compound & space group & system & method & remark & result & observed \\
\hline
hexagonal close-packed Zr & - & (0001) facet, 7.7 Å film & MACE-MPA-0 (machine-learned potential) & - & surface energy 1.45 J/m2 & Zr (α (hcp), P63/mmc): mean surface energy = 1.9 J/m² \\
WC-type TaAs & - & (11$\bar{2}$0) facet, 10.1 Å film & PBE & - & work function 4.22 eV & - \\
L10 NiFe & P4/mmm & neutral Ni vacancy, 32-atom cell, Fe-rich & PBEsol & - & defect formation energy 2.27 eV & - \\
chalcopyrite MgSiAs$_2$ & - & neutral interstitial Li (Li$_{\mathrm{i}}$), 32-atom cell, from the pure elements & PW91 & doubtful: it includes the strain energy of another functional's geometry & defect formation energy 0.48 eV & - \\
In3Al2GaS3Se3 & - & sheet & LDA & doubtful & ionization energy 5.95 eV & - \\
ordered Hf$_{0.25}$Zr$_{0.5}$Ti$_{0.25}$N & No. 10 & Pb substitutional on Zr (Pb$_{\mathrm{Zr}}$) (site 2 of 2), 1 in 8 & PBEsol & - & substitution energy 7.71 eV & - \\
GeTe & - & (100) slab, about 12 Å thick, with Sn for the outermost Ge & LDA & - & ionization energy 4.09 eV & - \\
ordered RuGe$_{0.5}$Si$_{0.5}$ & No. 4 & - & PBE & - & volume 14.0 Å³/atom & - \\